Computed values

Formula; Case; Theory; Remark; Result
HF-modified β-Si3N4(0001) (6.0 NH2 and 6.0 NH per nm², plus 1.3 added HF per nm²); recoil ejection of NH3 from the surface, centre-of-mass kick of 0.4487 eV on NH3 away from the surface along its normal, not covalently bonded, N lying 0.64 Å below the highest atom, 1.50 nm² cell, 0 K, single run; r2SCAN molecular dynamics; may be off, as the trajectory didn't conserve energy well; displacement of the most displaced slab atom as the departing NH3 clears the surface 0.19 Å
amorphous In-Ga-Zn oxide (In:Ga:Zn = 1:4:1); "O atom (bonded to 1 In, 1 Ga and 1 Zn; 2.78 Å from the defect) at an O vacancy holding one H (charge -1; as H on metal; the missing O was bonded to 1 In and 2 Ga; nearest metals In at 1.8 Å, Ga at 1.8 Å, Ga at 2.4 Å, Ga at 3.2 Å and Ga at 3.3 Å)"; HSE06 on r2SCAN geometries; "such values missed their lab check; a learned potential made the glass; metals trap two of the electrons, and in HSE06 such forms are almost never as stable as charge +1"; ¹⁷O quadrupolar coupling constant C_Q 5.85 MHz
SiO2 on Si(001) (model 3); "O atom (bonded to 2 Si at 1.60 Å with an angle of 156°; 2.9 Å from the defect's centre; 4.6 Å into the amorphous SiO2 from the other interface) at an O dangling bond (backed by one Si) with F in place of the O (charge 0; 5.4 Å into the amorphous SiO2 from the interface) in a stack"; HSE06 ΔSCF; "atoms' shifts narrowly missed their lab check; one small model of the interface"; change in the same atom's O 1s binding energy on introducing the defect -0.37 eV
amorphous Ga-Zn-O with Ga:Zn = 1:5; "O atom (bonded to 1 Ga and 3 Zn; 3.34 Å from the defect) at an O vacancy (charge 0; the missing O was bonded to 4 Zn; nearest metals Zn at 1.5 Å, Zn at 1.8 Å, Zn at 1.9 Å, Zn at 2.5 Å and Zn at 3.3 Å)"; HSE06 on r2SCAN geometries; "such values missed their lab check; a learned potential made the glass"; ¹⁷O quadrupolar coupling constant C_Q -4.81 MHz
Sr4Ti3O10 member of the Ruddlesden-Popper homologous series; (001) film clamped to the lattice of LaNiO3, space group Cmce, the ideal Ruddlesden-Popper cell's axes a ≤ b; PBEsol; "the same calculation in r2SCAN+rVV10 missed its lab check; the Ruddlesden-Popper cell can't hold tilts that may lower it; r2SCAN+rVV10 missed a lab check of how strain shifts anatase's soft mode"; "soft TO mode frequency for E ∥ a 127 cm-1; b-axis soft-mode frequency 127 cm-1; soft-mode wavenumber along c 157 cm-1; soft-mode dielectric strength normalised to the sum over all polar phonons (E ∥ a) 0.15; relative contribution of the soft mode to the lattice dielectric constant along b 0.15; soft-mode fraction of the ionic dielectric constant along c 0.11"
gas-phase addition MoO2Br2 + SiH3N(CH3)2 → MoO(N(CH3)2)(SiH3O)Br2; -; ωB97M-V//ωB97X-D3(BJ); -; "Eckart tunnelling correction κ for the highest-energy TS at 100 °C 1; Eckart tunnelling correction κ for the highest-energy TS at 200 °C 1; Eckart tunnelling correction κ for the highest-energy TS at 300 °C 1; Eckart tunnelling correction κ for the highest-energy TS at 400 °C 1"
a-InGaZnO4 (6.9 OH/nm²); band of the antisymmetric deformation of CH3 bonded to C (6 modes per cell) at the reacting site after the step O-H* + Si(OEt)4 → O-Si(OEt)3* + EtOH, simulation cell of 1.2 nm²; rev-vdW-DF2; "not checked against measurements; one small patch, and a learned potential made the glass; the product may have lower forms"; surface-normal component of the infrared intensity per cell 6.6 km/mol
Ga vacancy point defect near the junction of GaN(0001) and Al0.5Ga0.5N lattice-coherent with it in the plane; 1.6 Å deep on the Al0.5Ga0.5N side of interface 1 with Ga-polar (0001) GaN, 4 N neighbours; TASK; "one site in one model; one charge is only metastable; a broken-symmetry spin state; the same calculation in HSE06 missed its lab check"; Et − Ev (+1/0), GaN -0.04 eV
(110) surface of germanium with every outermost atom terminated by a single hydrogen atom; etch step (*Ge)(*GeH)2GeH + N2O(g) → (*Ge)(*GeH)GeH-O-*GeH + N2(g) (N2O inserting O into the Ge-Ge chain bond), in-plane cell area of 1.36 nm²; r2SCAN+rVV10; -; Δμ per cell along the outward normal (final minus initial surface, any gaseous product removed) -0.13 e Å
Si; Co at an interstitial site (Co_i), defect conc. 1E20/cm3, q = +1, 2 unpaired e⁻, excl. free-carrier scattering; PBEsol (partly with r2SCAN force constants) + T-matrix and Boltzmann transport; "the same calculation in r2SCAN missed its lab check on dopants that give free carriers; leaves out scattering by the defect's spin or reorientation; sensitive to a small gap between the defect's levels"; "⟨τph-def⁻¹⟩ at 1 THz (IFC perturbation only) 0.017 ns⁻¹; ⟨τph-def⁻¹⟩ at 1.5 THz (IFC perturbation only) 0.086 ns⁻¹; ⟨τph-def⁻¹⟩ at 2 THz (IFC perturbation only) 0.32 ns⁻¹; ⟨τph-def⁻¹⟩ at 3 THz (IFC perturbation only) 13 ns⁻¹; ⟨τph-def⁻¹⟩ at 4 THz (IFC perturbation only) 53 ns⁻¹; ⟨τph-def⁻¹⟩ at 6 THz (IFC perturbation only) 56 ns⁻¹"
rutile SnO2; substitutional Rh on the Sn site (Rh_Sn), μ_tot(q = 0) = 1 μB, μ_tot(q = -1) = 0 μB; DD-r2SCAN; -; "(0/1-) acceptor level above the valence band 2.65 eV; (0/1-) acceptor level below the conduction band 1.34 eV"
a-InGaZnO (In:Ga:Zn = 1:2:1); "In atom (bonded to 5 O; 3.55 Å from the defect) at an O vacancy with one H 3.9 Å away (charge -1; as H on metal; the missing O was bonded to 1 In, 2 Ga and 1 Zn; the metals nearest to the vacant site are Ga at 1.8 Å, In at 2.0 Å, In at 2.2 Å, Zn at 2.5 Å and In at 3.2 Å)"; r²SCAN; "such values missed their lab check, which had only other elements; a learned potential made the glass; the structure isn't a minimum in HSE06; metals trap two of the electrons, and in HSE06 such forms are almost never as stable as charge +1"; "¹¹⁵In C_Q 314 MHz; EFG asymmetry parameter η 0.43"